DFT results

Compound & Symmetry & Case & Theory & Energy relative to the P3m1 ordering with 9% unlike pairs [meV per atom] \\
\hline
hexagonal W$_2$Mo$_2$CrN$_5$ & P-6m2 & P3m1 order with 18% unlike pairs & RPA@r²SCAN & 18.52 \\